Simulation summary

Os₄MgSc₅ (space group P4/m)
functional: Meep, on r2SCAN
extinction ratio of the wire-grid polarizer at 365 nm: 41.1 dB
transmittance of the wire-grid polarizer at 365 nm: 63 %

AlTiOs₂ (space group Fm-3m)
functional: Meep, on r2SCAN
extinction ratio of the wire-grid polarizer at 365 nm: 48.4 dB
transmittance of the wire-grid polarizer at 365 nm: 58 %

In₃Li₂Si₂As (space group Imm2)
functional: Meep, on r2SCAN with the gap of HSE06
extinction ratio of the wire-grid polarizer at 365 nm: 60.7 dB
transmittance of the wire-grid polarizer at 365 nm: 58 %

OsReTaTi (space group R-3m)
functional: Meep, on r2SCAN
extinction ratio of the wire-grid polarizer at 365 nm: 45.7 dB
transmittance of the wire-grid polarizer at 365 nm: 61 %

AlIn₂Li₂Ge₂As (space group Imm2), gap: HSE06, wavelength: 365, period: 100, width: 30, height: 150
functional: Meep, on r2SCAN with the gap of HSE06
extinction ratio of the wire-grid polarizer at 365 nm: 62.2 dB
transmittance of the wire-grid polarizer at 365 nm: 57 %

Ni₂PrB₂C (space group I4/mmm)
functional: Meep, on r2SCAN
extinction ratio of the wire-grid polarizer at 365 nm: 21.2 dB
transmittance of the wire-grid polarizer at 365 nm: 64 %

LiInSi (space group F-43m)
functional: Meep, on r2SCAN with the gap of HSE06
extinction ratio of the wire-grid polarizer at 365 nm: 51.3 dB
transmittance of the wire-grid polarizer at 365 nm: 55 %

AgRh2Ir3Sb4Te2Se6 (space group P-3), gap: HSE06, wavelength: 365, period: 100, width: 30, height: 150
functional: Meep, on r2SCAN+rVV10
extinction ratio of the wire-grid polarizer at 365 nm: 43.7 dB
transmittance of the wire-grid polarizer at 365 nm: 61 %

AuSr₂Si₃ (space group Fmmm)
functional: Meep, on r2SCAN
extinction ratio of the wire-grid polarizer at 365 nm: 30.1 dB
transmittance of the wire-grid polarizer at 365 nm: 65 %

Re₂TaTi (space group R-3m)
functional: Meep, on r2SCAN
extinction ratio of the wire-grid polarizer at 365 nm: 54.5 dB
transmittance of the wire-grid polarizer at 365 nm: 57 %

AuSr₃Si₅ (space group P-62m)
functional: Meep, on r2SCAN
extinction ratio of the wire-grid polarizer at 365 nm: 27.6 dB
transmittance of the wire-grid polarizer at 365 nm: 66 %

Ti2W3Re2Os (space group R-3m)
functional: Meep, on r2SCAN
extinction ratio of the wire-grid polarizer at 365 nm: 46.6 dB
transmittance of the wire-grid polarizer at 365 nm: 60 %